ωB97M-V/C-PCM//B3LYP-D4 run on OH⁻-mediated Zr–O bond scission in the ZrO2 model cluster Zr(OH)3-OZr(OH)3 in water, no further explicit waters, etchant at 1 mol/L, hydrolysis (remark: this method missed its lab check; the change with temperature is unreliable; the metal has fewer neighbors than in many solids, so may react far more easily than its film; the metal may hold too few waters; with so few waters the barrier may be far off; ωB97M-V's barriers on metals are below measured ones; forms with a further bridge, which can be much lower, were left out) finished: log10 of the Eyring rate constant per bond (s⁻¹) at 80 °C and 1 M etchant = -3.2
PBE0-D3(BJ)/SMD//B3LYP-D4 run on aqueous cleavage of the Si-As bond of SiF3-AsH2 (a cluster model of arsenic-doped silicon) by F⁻, associative pathway, 3 additional explicit waters, etchant concentration 1 mol/L (remark: this method missed its lab check; the change with temperature is unreliable) finished: log10 of the Eyring rate constant per bond (s⁻¹) at 80 °C and 1 M etchant = 5.0
ωB97M-V/C-PCM//B3LYP-D4 run on Ge wet-etch step modeled by Ge-Ge cleavage of the Ge(GeH3)(OH)F-GeH3 cluster with F⁻(aq), associative pathway, 3 additional explicit waters, etchant concentration 1 mol/L (remark: this method missed its lab check; the change with temperature is unreliable; ωB97M-V's barriers for Ge and SiGe are far above those from measured etch rates) finished: log10 of the Eyring rate constant per bond (s⁻¹) at 80 °C and 1 M etchant = -5.9
r²SCAN-D4/SMD//B3LYP-D4 run on aqueous-phase scission of the yttrium–oxygen bond in YF2(H2O)-OY(OH)2(H2O) (a molecular model for Y2O3) by HCl, via initial addition of the incoming ligand to the metal, 1 M etchant as a preformed complex, 3 added explicit waters (remark: this method missed its lab check; the change with temperature is unreliable; the metal has fewer neighbors than in many solids, so may react far more easily than its film; the metal may hold too few waters; ωB97M-V's barriers on metals are below measured ones; forms with a further bridge, which can be much lower, were left out) finished: log₁₀(k_TST/s⁻¹) per bond (80 °C, [preassociated etchant] = 1 M) = 7.4
ωB97M-V/C-PCM//B3LYP-D4 run on the aqueous oxidation of the Ge-H bond of GeH(GeH3)2-H (a cluster model of germanium) by Br2, 3 further explicit waters, etchant at 1 mol/L, one-step oxidation (remark: this method missed its lab check; the change with temperature is unreliable; rough, as its top isn't a saddle; ωB97M-V's barriers for Ge and SiGe are far above those from measured etch rates) finished: log10 of the Eyring rate constant per bond (s⁻¹) at 80 °C and 1 M etchant = 5.3
ωB97M-V/C-PCM//B3LYP-D4 run on Si–Si bond-breaking reaction in H2O solution between the NH2O⁻ anion and an edge SiH2-Si unit of the H-saturated Si10 cage representing a silicon (100) facet, associative pathway, 3 additional explicit waters, etchant concentration 1 mol/L (remark: this method missed its lab check; the change with temperature is unreliable) finished: log10 of the Eyring rate constant per bond (s⁻¹) at 80 °C and 1 M etchant = 4.7
LC-ωPBE-D3(BJ)/SMD//B3LYP-D4 run on reaction in which Cl2 in water oxidizes the gallium–phosphorus bond of the GaP model cluster Ga(OH)2(H2O)-PH2, extra explicit H2O: 3, etchant: 1 mol/L, reaction type: multistep oxidation (remark: this method missed its lab check; the change with temperature is unreliable; rough, as its top isn't a saddle; the metal has fewer neighbors than in many solids, so may react far more easily than its film; the metal may hold too few waters; ωB97M-V's barriers on metals are below measured ones) finished: log10 of the Eyring rate constant per bond (s⁻¹) at 80 °C and 1 M etchant = 11.9
LC-ωPBE-D3(BJ)/SMD//B3LYP-D4 run on water attack on cluster-modeled SiO2 (SiF3-OSiH3) with Si-O bond rupture in aqueous solution, 6 additional explicit water molecules, pure water, associative mechanism (remark: this method missed its lab check; the change with temperature is unreliable; rough, as its top isn't a saddle) finished: log10 of the per-bond transition state theory rate in s⁻¹ at 80 °C in pure H2O = 7.4, log10 of the per-bond transition state theory rate in s⁻¹ at 160 °C in pure H2O = 6.9
r²SCAN-D4/SMD//B3LYP-D4 run on aqueous-phase scission of the scandium–oxygen bond in ScCl2(H2O)-OSc(OH)2(H2O) (a molecular model for Sc2O3) by H3PO4, 3 extra explicit H2O, [etchant] = 1 M, incoming ligand coordinates to the metal first (remark: this method missed its lab check; the change with temperature is unreliable; the metal has fewer neighbors than in many solids, so may react far more easily than its film; the metal may hold too few waters; ωB97M-V's barriers on metals are below measured ones; forms with a further bridge, which can be much lower, were left out) finished: log10 of the Eyring rate constant per bond (s⁻¹) at 80 °C and 1 M etchant = 7.1, log10 of the Eyring rate constant per bond (s⁻¹) at 160 °C and 1 M etchant = 7.9
r²SCAN-D4/SMD//B3LYP-D4 run on water attack on cluster-modeled SiO2 (Si(OSiH3)(OH)2-OSiH3) with Si-O bond rupture in aqueous solution, 2 additional explicit water molecules, pure water, associative mechanism (remark: this method missed its lab check; the change with temperature is unreliable) finished: log10 of the per-bond transition state theory rate in s⁻¹ at 80 °C in pure H2O = 0.0, log10 of the per-bond transition state theory rate in s⁻¹ at 160 °C in pure H2O = 0.5
PBE0-D3(BJ)/SMD//B3LYP-D4 run on H3O⁺-mediated Ge–Si bond hydrolysis in GeH2(OH)–SiH3 (SiGe cluster model) in aqueous solution, adduct-free direct pathway, 1 M etchant, 3 added explicit waters (remark: this method missed its lab check; the change with temperature is unreliable; probably too high, as the hydronium must stay beside the bond; ωB97M-V's barriers for Ge and SiGe are far above those from measured etch rates) finished: log10 of the Eyring rate constant per bond (s⁻¹) at 80 °C and 1 M etchant = -17.1, log10 of the Eyring rate constant per bond (s⁻¹) at 160 °C and 1 M etchant = -13.4
LC-ωPBE-D3(BJ)/SMD//B3LYP-D4 run on the aqueous cleavage of the Ga-N bond of GaF2(H2O)-NHGa(OH)2(H2O) (a cluster model of GaN) by HCl, 3 further explicit waters, etchant at 1 mol/L, its parts already together, a path on which the metal first binds the new group (remark: this method missed its lab check; the change with temperature is unreliable; the metal has fewer neighbors than in many solids, so may react far more easily than its film; the metal may hold too few waters; ωB97M-V's barriers on metals are below measured ones; forms with a further bridge, which can be much lower, were left out) finished: log₁₀(k_TST/s⁻¹) per bond (80 °C, [preassociated etchant] = 1 M) = 2.6